Calculated properties

dangling-bond C adatom (over second-layer C, Si3 backbonds) near SiO2/4H-SiC on the polar faces, 0.5 Å into the amorphous SiO2 from interface 1, the Si face, (0001), of 4H-SiC against SiO2, total charge 0, reaction: C• + HF → C-F + H; HSE06 hybrid DFT (remark: one path at one site in one model; the released atom ends up bonded, not free; an end point may not be fully relaxed; not checked against measurements); ΔEFS vs. DB⁰ + HF(g): -0.55 eV